Compound  Space group  Functional  Interband ε2 (0.5 eV)  Interband ε2 (0.75 eV)  Interband ε2 (1 eV)  Interband ε2 (1.25 eV)  Interband ε2 (1.5 eV)  Interband ε2 (2 eV)
MnFePd6  P4/mmm  DFT (r2SCAN)  24  34  41  42  38  19